At the the study of doping limits (r²SCAN+rVV10, against HSE06's band edges) level, AlCu2InS4 (I-4) shows an n-type pinning energy below the CBM of 0.51 eV, a p-type dopability limit above the valence band edge of -0.11 eV and a lower of the two doping limits, each measured into the gap from its band edge of -0.11 eV.